Simulation summary

[DFT (r2SCAN)] an O vacancy holding one H in amorphous InGaZnO4, charge -1, with H bonded to Ga at 1.53 Å, In at 2.28 Å, and 2.52 Å from the nearest O (remark: a learned potential made the glass; this method's wavenumbers just missed their lab check): frequency of the highest harmonic H mode = 1993 cm^-1, H Bader charge = -0.41 e